{"formula": "BHBr2 adsorbed on Mo(110)", "xc": "detailed balance with unit sticking on optB88-vdW//rev-vdW-DF2", "remark": "the same calculation in rev-vdW-DF2 missed its lab check on binding energies; some starts fell apart, so it may be short-lived", "log10 of the thermal desorption rate constant k_des in s⁻¹ at 200 °C": -11.1, "log10 of the thermal desorption rate constant k_des in s⁻¹ at 300 °C": -6.2, "log10 of the thermal desorption rate constant k_des in s⁻¹ at 400 °C": -2.8}